orthorhombic Al3Ni3Co(100) (space group Imm2) (4.0 Å film) was studied in hybrid DFT (HSE06), where its near-Fermi-level density of states (DOS, window half-width ≈ 0.2 eV) equals 0.328 states/eV per atom, its spin polarization near the Fermi level equals 4.98 % and its largest atomic spin magnetic moment equals 1.967 μ_B.
Within HSE06+D3(BJ), 1T-Ta2CS2 is found to have a computed electronic band gap of 0.00 eV.
triclinic Fe5Pt (space group P-1) was studied in DFT (PBEsol), where its magnetic moment per atom equals 2.25 μB/atom.
Within r²SCAN+D3(BJ), tetragonal Sc4Ge2N (space group I4/mmm) is found to have a near-Fermi-level density of states (DOS, window half-width ≈ 0.4 eV) of 0.645 states/eV per atom.
Neutral oxygen in an interstitial position in tetragonal GaRhZr4 (space group I422) (24-atom cell) was studied in DFT (r2SCAN), where its maximum host-atom displacement Δr_max equals 0.098 Å.
Within DFT (PBEsol), monoclinic Mo10W (space group C2/m) is found to have a lowest Γ-point phonon frequency excluding acoustic modes (imaginary reported as negative) of 89.45 cm⁻¹.
tetragonal WTa5 (space group P4/mmm) was studied in r²SCAN+SOC, where its average volume per atom equals 17.6 A^3/atom.
Within hybrid DFT (HSE06), a neutral Au vacancy in MgYAu2 (space group P4/mmm) (32-atom cell) is found to have a near-Fermi-level density of states (DOS, window half-width ≈ 0.4 eV) of 0.388 states/eV per atom.
Arsenic at the sulfur position (next to 1 Sb) in triclinic Cu2Ba3Rb2Sb2S10 (space group P-1) (1 in 20) was studied in hybrid DFT (HSE06), where its substitution energy equals 2.45 eV.
trigonal InZnCsCl6 (space group P312) was studied in BEEF-vdW, where its electron effective mass m* equals 0.65 m0.
Within DFT (PBEsol), Ag substituting for In in Ca8PtIn2 (space group P-1) (1 in 6) is found to have a substitution energy of 0.78 eV.
A neutral vanadium-on-aluminum antisite in tetragonal AlV2 (space group I4/mmm) (27-atom cell) was studied in DFT (r2SCAN), where its average outward relaxation of the first-neighbor shell around the defect equals -0.038 Å and its maximum host-atom displacement Δr_max equals 0.118 Å.